Within r2SCAN-D4//PBE0-D3(BJ), the gas-phase reaction Al(C2H5)2(CH3O) → AlH(C2H5)(CH3O) + C2H4 (remark: the same calculation in ωB97M-V missed its lab check on main-group barriers) is found to have an activation enthalpy at 298 K (one step) of 131.3 kJ/mol.

(cyclopentadienyl)tris(dimethylamido)hafnium adsorbed on a-TiO2 (4.1 OH/nm²) (cell footprint 1.46 nm²) was studied in transition-state theory on HSE06-D3(BJ)//r2SCAN+rVV10 (remark: not checked against measurements; one patch of a glass that a learned potential made; the adsorbed molecule has a nearly broken bond), where its Arrhenius activation energy of molecular desorption (250 °C) equals 1.82 eV, its log10 of the rate constant of molecular desorption in s⁻¹ (150 °C) equals 0.4, its log10 of the rate constant of molecular desorption in s⁻¹ (250 °C) equals 4.6, its log10 of the rate constant of molecular desorption in s⁻¹ (350 °C) equals 7.4 and its log10 of the rate constant of molecular desorption in s⁻¹ (450 °C) equals 9.4.

Within PBEsol ΔSCF on r2SCAN+rVV10 geometries, a surface Cu atom (bonded to 9 Cu, and to Zn of the adsorbate; level with the adsorbate-free surface's top heavy atom; one of 3 alike) beside reacted ZnEt2 (split into C2H5Zn (on Cu) and C2H5 (on Cu)) on clean Cu(111) (at a coverage of 0.67/nm²) (remark: its lab check passed, but had no case like this; other products may be lower) is found to have a core-level Cu 2p3/2 binding energy (from the Fermi level, calibrated to one measured line) of 932.75 eV and a core-level Cu 2p3/2 binding-energy shift (relative to the substrate's own line) of -0.06 eV.

The recoil ejection of SiF from the surface of (2×1)-reconstructed Si(100) surface with one H per dimer atom, of which 1.7 per nm² are then replaced with F (single trajectory, recoil energy 8.683 eV, whole SiF group kicked along the outward surface normal, 3 Si–Si bonds to the surface, group's Si atom 1.51 Å below the topmost atom, 1.18 nm² cell, 0 K) was studied in r2SCAN molecular dynamics, where its magnetic moment within the SiF's atomic spheres (at 8.8 fs) equals 0.00 μB, its magnetic moment within the SiF's atomic spheres (at 19.3 fs) equals 0.00 μB, its magnetic moment within the SiF's atomic spheres (at 29.8 fs) equals 0.00 μB, its magnetic moment within the SiF's atomic spheres (at 44.8 fs) equals 0.00 μB, its magnetic moment within the SiF's atomic spheres (at 61.3 fs) equals 0.00 μB and its magnetic moment within the SiF's atomic spheres (at 79.3 fs) equals 0.00 μB.

Within optB88-vdW//rev-vdW-DF2, H-adatom-covered C49-TiSi2(021) (Si-terminated, axes a < c < b) (1.36 nm² of surface per periodic cell) (remark: not checked against measurements; the surface itself rearranges) is found to have a mean formation energy per adsorbate (22.1 per nm², against H2(g)) of -0.09 eV and a mean formation energy per adsorbate (23.6 per nm², against H2(g)) of -0.07 eV.

The reaction O-H* + Ru(chd)(CO)3 → O-Ru(CO)3(chd·H)* (Ru(chd)(CO)3 = tricarbonyl(1,3-cyclohexadiene)ruthenium) on β-Si3N4(0001) with 6.0 OH and 6.0 NH per nm² (1.50 nm² cell, gas at 10 Pa) was studied in transition-state theory on optB88-vdW//r2SCAN+rVV10 (remark: r2SCAN+rVV10 missed its lab check on sticking probabilities; a lower path may exist; the slab has a lower form; with estimated vibrations), where its log10 of the rate constant of the reaction from the adsorbed state in s⁻¹ (250 °C) equals 2.1.

H at an interstitial site (H_i) in hexagonal lanthanum oxide (charge 0, spin 1/2, about D3d symmetry, nucleus: H with 6 O at 2.47 Å and 6 La at 2.74 to 2.75 Å, part of the defect and with the most spin) was studied in HSE06 (remark: this charge is never the stable one), where its principal ¹H hyperfine value (smallest in size) equals 1155 MHz, its principal ¹H hyperfine value (middle in size) equals 1155 MHz and its principal ¹H hyperfine value (largest in size) equals 1162 MHz.

Within a mean-field microkinetic model on optB88-vdW//rev-vdW-DF2 (worse than guessing on published processes), thermal ALD of Ru on Ru(0001) from Ru(cymene)(chd), then N2O (doses: 10 Pa for 2 s then 100 Pa for 10 s, with 5 s purges, chd: 1,3-cyclohexadiene, cymene: p-cymene) (remark: this model missed its lab check; the model has no sink for the precursor's carbon, so any that stays limits growth; no growth of Ru, with solid C favoured; that may be false, as this functional puts deposition too far uphill) is found to have a net Ru growth per cycle (100 °C) of 0.00 atoms/nm² and a net Ru growth per cycle (200 °C) of 0.00 atoms/nm².